First-principles data

cubic perovskite barium ruthenate (211) in No. 221
functional: r²SCAN
vacuum work function: 4.05 eV

CaTaSbO6 in P312
functional: HSE06
net magnetic moment μ: 0.00 μ_B/atom

Bi3S4 in No. 166
functional: r²SCAN
current spin polarization (I_maj − I_min)/(I_maj + I_min): 0.00 %
minimum plasma frequency over all directions: 0.69 eV
largest principal value of the plasma frequency tensor: 3.47 eV
ρ × λ: 33.6 10⁻¹⁶ Ω m²
(ρλ)_min (best transport axis): 23.0 10⁻¹⁶ Ω m²
product of bulk resistivity and mean free path along the least favourable axis: 427.4 10⁻¹⁶ Ω m²

K2SnSi3O9·H2O in P21/c
functional: G0W0 with spin-orbit coupling
computed E_gap: 7.56 eV

HfCdN2 (102) in No. 122
functional: r²SCAN+rVV10
E_surf: 2.02 J/m²

BaZn2N2 in I41/amd
functional: HSE06
computed minimum direct band gap: 1.89 eV

SnAl2In2Te4 in No. 5
functional: r²SCAN+rVV10
net magnetic moment μ: 0.00 μ_B/atom

CoNi2Pt2 in C2/m
functional: r²SCAN+rVV10
modulus of rigidity (G): 92 GPa
Young's modulus E: 245 GPa

Ge3N4 in I-43d
functional: TASK
TASK-calculated energy separation between the lowest direct gap and the fundamental gap: 0.05 eV

V2ThO6 in No. 12, temperature: 300
functional: Boltzmann equation in PET-OMat, on a structure that the potential relaxed and DFT didn't
fractional contribution of the wave-like channel to κph at T = 300 K from the BTE using a machine-learning potential (MLP): 7.04 %
proportion of heat-carrying phonon scattering due to 4-phonon interactions at 300 K (Peierls-Boltzmann equation, machine-learning force field): 6.7 %
thermal-conductivity-weighted median phonon mean free path at 300 K from the BTE with a machine-learning interatomic potential: 45.4 nm
BTE-calculated a-axis lattice thermal conductivity κL at T = 300 K using a machine learning potential (MLP): 4.30 W/(m K)
bb component of the lattice thermal conductivity tensor at 300 K (BTE with MLIP force constants): 6.13 W/(m K)
MLIP-based BTE lattice thermal conductivity along c at 300 K: 4.52 W/(m K)

VRhIn2Zn2O9 in No. 63
functional: r²SCAN
modulus of rigidity (G): 73 GPa
Young's modulus E: 192 GPa

K3LuAs2O8 in No. 164
functional: r²SCAN+rVV10
bulk modulus: 56 GPa

Ru2MnGe in Fm-3m
functional: r²SCAN
computed E_gap: 0.00 eV

SOF7B in No. 156
functional: rev-vdW-DF2
volume per atom: 18.9 Å^3/atom

GaZnPS in No. 25
functional: r²SCAN
volume per atom: 20.1 Å^3/atom

Ni2Co2Fe2W3Ti3Ge6 in No. 115, temperature: 300
functional: Boltzmann equation in PET-MAD, on a structure that the potential relaxed and DFT didn't
mean phonon thermal conductivity κph at 300 K from the Peierls-Boltzmann equation with a learned interatomic potential: 11.52 W/(m K)
phonon thermal conductivity in the direction of highest conductivity at 300 K from Boltzmann transport calculations with an ML potential: 13.49 W/(m K)
lattice contribution to the thermal conductivity at 300 K, minimized over direction (Boltzmann equation, ML interatomic potential): 7.57 W/(m K)
anisotropy factor κ_lat(max)/κ_lat(min) at T = 300 K from the BTE with MLIP force constants: 1.78
average isotopically pure lattice thermal conductivity at 300 K (BTE, machine-learning potential): 11.99 W/(m K)
phonon ⟨Γ/ω⟩ at 300 K (MLIP, BTE): 0.51 %